{"formula": "zb-GaN:Be,Ge with Be on 4.17% and Ge on 4.17% of cation sites", "case": "cell and ions relaxed to zero stress, single Ga44Be2Ge2N48 SQS cell", "xc": "HSE06 on r²SCAN+rVV10 geometries", "remark": "not checked against measurements", "energy above the wurtzite phase [meV per formula unit]": 24.1}
{"formula": "zb-AlN:In,Y with In on 8.33% and Y on 8.33% of cation sites", "case": "cell and ions relaxed to zero stress, single Al40In4Y4N48 SQS cell", "xc": "DFT (PBEsol)", "remark": "not checked against measurements", "energy above the wurtzite phase [meV per formula unit]": 48.2}
{"formula": "zb-AlN:Mg,Sn with Mg on 16.7% and Sn on 16.7% of cation sites", "case": "cell and ions relaxed to zero stress, single Al32Mg8Sn8N48 SQS cell", "xc": "DFT (r2SCAN)", "remark": "not checked against measurements", "energy above the wurtzite phase [meV per formula unit]": 17.0}
{"formula": "zincblende Zn0.67Mg0.33O with 4.17% In and 2.08% charge-compensating vacancies on the cation sublattice", "case": "cell and ions relaxed to zero stress, single Zn29Mg16In2O48 SQS cell", "xc": "DFT (r2SCAN)", "remark": "not checked against measurements", "energy above the wurtzite phase [meV per formula unit]": 40.6}
{"formula": "NaCl-type ZnO with Si on 2.08% of cation sites, compensated by 2.08% cation-site vacancies", "case": "cell and ions relaxed to zero stress, single Zn46SiO48 SQS cell", "xc": "r²SCAN+rVV10", "remark": "this method missed its lab check", "energy above the wurtzite phase [meV per formula unit]": 124.0}
{"formula": "Li/Nb co-doped rocksalt GaN with 16.7% Li and 16.7% Nb on the cation sites", "case": "cell and ions relaxed to zero stress, single Ga32Li8Nb8N48 SQS cell", "xc": "DFT (PBEsol)", "remark": "the same calculation in r2SCAN+rVV10 missed its lab check", "energy above the wurtzite phase [meV per formula unit]": 260.7}
{"formula": "flat-constrained layered hexagonal ZnO with 8.33% S substitution on the anion sublattice", "case": "fully relaxed Zn48O44S4 supercell", "xc": "DFT (r2SCAN)", "remark": "not checked against measurements", "energy above the wurtzite phase [meV per formula unit]": 159.9}
{"formula": "Co-doped layered hexagonal ZnO (16.7% of cation sites, layers held flat)", "case": "cell and ions relaxed to zero stress, single Zn40Co8O48 SQS cell", "xc": "DFT (LDA)", "remark": "not checked against measurements; a structure has almost no gap, so the k-mesh may be too coarse", "energy above the wurtzite phase [meV per formula unit]": 121.0}